Computed values

(001) SrZnGa₂ surface [No. 63], 13.4 Å film / MACE-MPA-0 (machine-learned potential) / E_surf 0.32 J m⁻²